r²SCAN+U run on YBiFe2O6 in R3, rhombohedral finished: energy above the ground-state hull = 41 meV per atom, mass density = 6.97 g/cc, formation energy per atom including spin-orbit coupling = -2.116 eV/atom
DFT (r2SCAN) run on Ti4Fe4Si7 in I4/mmm finished: shortest Fe–Si bond length = 2.31 Å, Si–Si nearest-neighbor distance = 2.37 Å, shortest Ti–Si bond length = 2.60 Å
r²SCAN+rVV10 run on KHgSbBr6 in P312, trigonal finished: computed spin-orbit-corrected direct band-gap energy = 2.59 eV
DFT (r2SCAN) run on Ag14AuZn in Amm2, orthorhombic finished: Ag 4d PDOS per atom integrated over occupied states = 9.9, normalized first moment of the occupied Ag 4d projected density of states about EF = -4.82 eV, Au 5d PDOS per atom integrated over occupied states = 9.8, normalized first moment of the occupied Au 5d projected density of states about EF = -4.50 eV, Zn 3d PDOS per atom integrated over occupied states = 10, normalized first moment of the occupied Zn 3d projected density of states about EF = -7.65 eV
DFT (r2SCAN) run on Sc5Co2PtIn2 in P4/mbm, tetragonal finished: atomic volume = 19.1 Å3/atom
DFT (r2SCAN) run on Sr2LaMg in P4mm, tetragonal finished: density of states at the Fermi energy = 0.78 per eV per atom
r²SCAN+rVV10 run on Pb2Sn3Se6 in C2/m, monoclinic finished: Bader partial charge averaged over Pb sites = 0.91 e, Bader partial charge averaged over Sn sites = 1.08 e, Bader partial charge averaged over Se sites = -0.84 e
r²SCAN+U run on beta-nickel pyrophosphate finished: magnetic moment = 0.00 μ_B/atom
hybrid DFT (HSE06) run on Ba6Mn5O16 in Cmce, orthorhombic finished: largest sphere-integrated Mn moment magnitude = 2.58 Bohr magnetons
DFT (r2SCAN) run on Zn3WN4 in I-42m, tetragonal finished: Bader partial charge averaged over Zn sites = 1.15 e, Bader partial charge averaged over W sites = 2.48 e, Bader partial charge averaged over N sites = -1.49 e
DFT (r2SCAN) run on Zr2AlSi in Pmmn, orthorhombic finished: atomic volume = 18.8 Å3/atom
DFT (r2SCAN) run on BaMgPd2Zn2 in P-3m1 finished: atomic volume = 21.5 Å3/atom
DFT (r2SCAN) run on SrRuGa4 in Pmma, orthorhombic finished: mean Bader atomic volume of strontium = 19.0 Å^3, mean Bader atomic volume of ruthenium = 20.6 Å^3, mean Bader atomic volume of gallium = 19.6 Å^3
DFT (r2SCAN) run on ordered SrRh2Sb1.5As0.5 in P-4m2, tetragonal finished: Rh 4d PDOS per atom integrated over occupied states = 8.5, normalized first moment of the occupied Rh 4d projected density of states about EF = -2.61 eV, Sb 5s PDOS per atom integrated over occupied states = 1.6, normalized first moment of the occupied Sb 5s projected density of states about EF = -10.14 eV, Sb 5p PDOS per atom integrated over occupied states = 3.5, normalized first moment of the occupied Sb 5p projected density of states about EF = -3.70 eV
DFT (r2SCAN) run on La2Y2Mg in C2/m, monoclinic finished: bandwidth of hyperbolic dispersion = 0.00 eV, average interband ε₂ between 800 and 2500 nm = 48
r²SCAN+rVV10 run on Cs2AuBr4 in P4/mmm, tetragonal finished: energy above the ground-state hull = 76 meV per atom, atomization energy per atom = 2.86 eV/atom, mass density = 4.50 g/cc, formation energy per atom including spin-orbit coupling = -1.240 eV/atom